Within HSE06, Mg substituting for Si neighboring P substituting for Si in beta-Si3N4 (charge +1, spin 1, about C1 symmetry, nucleus: P with 4 N at 1.57 to 1.69 Å, part of the defect, 3.58 Å from the atom with the most spin) (remark: the isotropic part lacks core polarization) is found to have a smallest-magnitude principal value of the ³¹P hyperfine tensor of -1.76 MHz, a ³¹P principal hyperfine coupling constant (intermediate in magnitude) of -3.10 MHz and a ³¹P principal hyperfine coupling constant (largest in magnitude) of -3.26 MHz.

Within HSE06, O substituting for P neighboring O substituting for P in InP (charge +1, spin 1/2, about Cs symmetry, nucleus: P with 4 In at 2.55 to 2.58 Å, 6.14 Å from the atom with the most spin) (remark: this charge is never the stable one; the isotropic part lacks core polarization) is found to have a smallest-magnitude principal value of the ³¹P hyperfine tensor of 2.02 MHz, a ³¹P principal hyperfine coupling constant (intermediate in magnitude) of 2.20 MHz and a ³¹P principal hyperfine coupling constant (largest in magnitude) of 11.9 MHz.

Within HSE06, P substituting for Si neighboring P substituting for Si in hafnon (HfSiO4) (charge -1, spin 1/2, about C1 symmetry, nucleus: P with 4 O at 1.68 to 1.74 Å and 1 P at 2.23 Å, part of the defect and with the most spin) (remark: this charge is never the stable one; the isotropic part lacks core polarization) is found to have a smallest-magnitude principal value of the ³¹P hyperfine tensor of 2687 MHz, a ³¹P principal hyperfine coupling constant (intermediate in magnitude) of 2692 MHz and a ³¹P principal hyperfine coupling constant (largest in magnitude) of 3070 MHz.